crystalline germanium (Fd-3m) doped to 1.4×10²¹ cm⁻³ with substitutional zinc (3.12 atomic percent), periodic array of neutral dopants, at the undoped r2SCAN lattice, conduction band edge taken at L by r2SCAN (remark: the same calculation in HSE06 missed its lab check) => rigid-band optical mass change on switching on spin-orbit coupling (undoped host at the same hole concentration) 7 %